According to r²SCAN+U, perovskite CrMn2O6Sb(10-2) has a surface formation energy of 1.32 J/m^2.

According to r2SCAN, La2MgO4(001) (Cmce) has a surface formation energy of 1.11 J/m^2.

According to r2SCAN, HgTi(211) (P4/mmm) has a surface formation energy of 1.44 J/m^2.

According to r2SCAN, BeHg3Se4(100) (P-43m) has a surface formation energy of 0.18 J/m^2.

At the r2SCAN level, the (121) surface of Lu2MgS4 (Pnma) shows a surface formation energy of 0.78 J/m^2.

At the r2SCAN level, Fe5Pd7(100) (P4/mmm) shows a surface formation energy of 1.89 J/m^2.

According to r²SCAN+rVV10, As2Sn2Te5(101) (Cm) has a surface formation energy of 0.37 J/m^2.

At the r2SCAN level, CaO6Pb2Ru(001) (P2_1/c) shows a surface formation energy of 0.70 J/m^2.

At the r2SCAN level, Cd2FeO6Sb(10-1) (P2_1/c) shows a surface formation energy of 1.24 J/m^2.

At the r2SCAN level, the (023) surface of Fe13Ge2 (P-1) shows a surface formation energy of 2.17 J/m^2.

At the r²SCAN+rVV10 level, the (321) surface of Sb (Im-3m) (remark: perhaps lowered by a distortion) shows a surface formation energy of 0.17 J/m^2.

At the r²SCAN+rVV10 level, In2PbS4(100) (Pnma) shows a surface formation energy of 0.57 J/m^2.

According to r2SCAN, the (110) surface of TiMo7 (Im-3m) has a surface formation energy of 2.95 J/m^2.

According to r²SCAN+rVV10, the (213) surface of NaCd3 (Fm-3m) has a surface formation energy of 0.64 J/m^2.

According to r2SCAN, Al2Ni(116) (I4/mmm) (spin polarisation off) has a surface formation energy of 1.79 J/m^2.

At the r2SCAN level, HfLaPd6(100) (Fm-3m) shows a surface formation energy of 1.68 J/m^2.

According to r²SCAN+rVV10, orthorhombic magnesium silicon nitride(210) (Pna2_1) has a surface formation energy of 2.44 J/m^2.

At the r2SCAN level, BCo6Pa2(110) (Fm-3m) shows a surface formation energy of 2.23 J/m^2.

At the r2SCAN level, Ba2PdSr3(017) (Immm) shows a surface formation energy of 0.41 J/m^2.

At the r2SCAN level, the (112) surface of TlICl4 (I4/mcm) shows a surface formation energy of 0.10 J/m^2.

At the r²SCAN+rVV10 level, the (0001) surface of HgP2 (P63/mmc) shows a surface formation energy of 0.23 J/m^2.

At the r²SCAN+rVV10 level, AsCuTe(201) (Pnma) (remark: perhaps lowered by a distortion) shows a surface formation energy of 0.52 J/m^2.

According to r2SCAN, the (210) surface of TiV3 (Fm-3m) has a surface formation energy of 2.25 J/m^2.

According to r2SCAN, GaPdY2(111) (P2_1/m) has a surface formation energy of 1.13 J/m^2.

At the r2SCAN level, the (101) surface of Hf4C2N (C2/m) shows a surface formation energy of 2.19 J/m^2.

At the LDA level, BiNbTi2(110) (P4_2/mmc) shows a surface formation energy of 1.71 J/m^2.

At the r²SCAN+rVV10 level, AlSb2Te(001) (P4/mmm) shows a surface formation energy of 0.42 J/m^2.

According to r²SCAN+rVV10, the (110) surface of Ag2AsS2 (Pc) has a surface formation energy of 0.50 J/m^2.

According to r2SCAN, FePd5(131) (Cmmm) has a surface formation energy of 1.58 J/m^2.

According to r2SCAN, A15 SbTa3(100) has a surface formation energy of 2.36 J/m^2.

According to r2SCAN, Co5MgTi4(11-20) (R-3m) has a surface formation energy of 2.27 J/m^2.

At the r2SCAN level, AuY(101) (Cmcm) shows a surface formation energy of 1.09 J/m^2.